Crystal; Space group; Case; Theory; Remark; Result
ordered Sn₀.₅Ge₀.₂₅Si₀.₂₅; R3m; at 1 GPa; GFN1-xTB (tight binding); -; lowest q = 0 optical phonon frequency ν_opt (minus sign if imaginary) 33.48 cm⁻¹
Al₂MoO₆; P4₂/mnm; -; CHGNet 0.3.0 (machine-learned potential); -; lowest q = 0 optical phonon frequency ν_opt (minus sign if imaginary) 94.37 cm⁻¹
K2ClBr; R-3m; +0.75% biaxial strain in the (0001) plane; GGA-PBE; -; lowest q = 0 optical phonon frequency ν_opt (minus sign if imaginary) 77.92 cm⁻¹
Cd5S2Se2Te; I-4m2; -; PET-OMAD-S+D3(BJ) (machine-learned potential); -; lowest q = 0 optical phonon frequency ν_opt (minus sign if imaginary) 27.06 cm⁻¹
Zr₃Fe₆Sn₂C; P3̄m1; -; SevenNet-l3i5 (machine-learned potential); -; lowest q = 0 optical phonon frequency ν_opt (minus sign if imaginary) -143.2 cm⁻¹
ScIn₂BN₄; P3m1; -; MACE-MPA-0 (machine-learned potential); -; lowest q = 0 optical phonon frequency ν_opt (minus sign if imaginary) -225.4 cm⁻¹
titanium disulfide; P3̄m1; +1% biaxial strain in the (0001) plane; GFN1-xTB (tight binding); doubtful: it relaxed to a cell whose proportions differ from the given one's by over 8%; lowest q = 0 optical phonon frequency ν_opt (minus sign if imaginary) 218.3 cm⁻¹
GeSi₂; Imm2; +1.6% biaxial strain in the (001) plane; DFT-LDA; -; lowest q = 0 optical phonon frequency ν_opt (minus sign if imaginary) 106.0 cm⁻¹
CuAgCl₂; P4/mmm; on the lattice of NaAgCl2; GGA-PBEsol; -; lowest q = 0 optical phonon frequency ν_opt (minus sign if imaginary) -124.3 cm⁻¹
IrCo₂Ni; P4/mmm; -; r²SCAN; doubtful; lowest q = 0 optical phonon frequency ν_opt (minus sign if imaginary) 115.6 cm⁻¹
ordered Mg₀.₅Cd₀.₅Se; P3m1; on the lattice of MgCdS2; PET-MAD-S 1.6 (machine-learned potential); -; lowest q = 0 optical phonon frequency ν_opt (minus sign if imaginary) 23.09 cm⁻¹
Ga₂AlPAs₂; Pm; -; GGA-PBE; -; lowest q = 0 optical phonon frequency ν_opt (minus sign if imaginary) 60.71 cm⁻¹
ZnPbS₂; R3̄m; -; WC; -; lowest q = 0 optical phonon frequency ν_opt (minus sign if imaginary) 78.14 cm⁻¹
NbWMo₂S₈; Pmm2; -; GFN1-xTB (tight binding); -; lowest q = 0 optical phonon frequency ν_opt (minus sign if imaginary) 19.08 cm⁻¹
Mg2AsI; R3m; -; PBE+D3(BJ); -; lowest q = 0 optical phonon frequency ν_opt (minus sign if imaginary) 40.49 cm⁻¹
K₂HgO₂; I4/mmm; +0.5% uniaxial strain along [110]; GGA-PBEsol; -; "lowest q = 0 optical phonon frequency ν_opt (minus sign if imaginary) 80.08 cm⁻¹; one-third of the trace of the high-frequency dielectric tensor 3.157; polarization-averaged long-wavelength refractive index 1.777"
ordered InTe₀.₅Se₀.₅; -; sheet; PW91; -; lowest q = 0 optical phonon frequency ν_opt (minus sign if imaginary) 37.15 cm⁻¹
zinc-blende InP; F-43m; -1% biaxial strain in the (001) plane; PET-OMAD-S+D3(BJ) (machine-learned potential); -; lowest q = 0 optical phonon frequency ν_opt (minus sign if imaginary) 310.1 cm⁻¹
CaSrGe₂O₆; P4/mmm; -; rigid-ion Morse (force field); -; lowest q = 0 optical phonon frequency ν_opt (minus sign if imaginary) 144.5 cm⁻¹
SrGa₂ZrO₆; R32; -; MACE-MPA-0 (machine-learned potential); -; lowest q = 0 optical phonon frequency ν_opt (minus sign if imaginary) -251.8 cm⁻¹
lutetium; P6₃/mmc; -1.5% uniaxial strain along [0001]; GGA-PBE; -; lowest q = 0 optical phonon frequency ν_opt (minus sign if imaginary) 71.66 cm⁻¹
tin monosulfide; P6₃mc; on the lattice of PbS; DFT-LDA; -; lowest q = 0 optical phonon frequency ν_opt (minus sign if imaginary) 41.38 cm⁻¹
ordered Sn₁.₅Ge₁.₅P₄; R3̄m; -; MACE-MPA-0 (machine-learned potential); -; lowest q = 0 optical phonon frequency ν_opt (minus sign if imaginary) -25.94 cm⁻¹
niobium phosphide; I4₁md; +3% biaxial strain in the (110) plane, other dimensions held; GGA-PBE; -; lowest q = 0 optical phonon frequency ν_opt (minus sign if imaginary) 165.3 cm⁻¹